crystal, symmetry, functional, remark, formation enthalpy [eV/atom]
Sc2Sb2S3Te3, "R-3m, No. 166", optB88-vdW, doubtful: it includes the strain energy of another functional's geometry, -1.04
InGe2Te3, "P-3m1, No. 164", r2SCAN meta-GGA, -, -0.12
Y4HfZrP6, "Cmmm, No. 65", GGA-PBEsol, doubtful: it relaxed to a cell whose proportions differ from the given one's by over 8%, -1.57
Sc4Al2CN, "P-3m1, No. 164", mBEEF, -, -0.87